Computed values

monoclinic ZnAg2SiO4 in Pc, monoclinic by HSE => theoretical widest gap near the Fermi level 2.237 eV, theoretical gap between filled and empty levels 2.237 eV